Computed values

Ni3Ru3Ge2Si2 [No. 8] was studied in DFT-r2SCAN, where its shortest distance from Ru to its first shell of neighbours equals 2.392 Å and its longest distance from Ru to its first shell of neighbours equals 3.227 Å.

NiCoRu6Mo4 [No. 8] was studied in DFT-r2SCAN, where its shortest distance from Ru to its first shell of neighbours equals 2.535 Å and its longest distance from Ru to its first shell of neighbours equals 2.742 Å.

Within DFT-r2SCAN, Al3Ru7 [No. 12] is found to have a shortest distance from Ru to its first shell of neighbours of 2.529 Å and a longest distance from Ru to its first shell of neighbours of 3.106 Å.

Within DFT-r2SCAN, Sb2RuFeO6 [No. 8] is found to have a shortest distance from Ru to its first shell of neighbours of 2.022 Å and a longest distance from Ru to its first shell of neighbours of 2.094 Å.

Tl2RuCl2Br4 [C2/m] was studied in DFT-r2SCAN, where its shortest distance from Ru to its first shell of neighbours equals 2.296 Å and its longest distance from Ru to its first shell of neighbours equals 2.510 Å.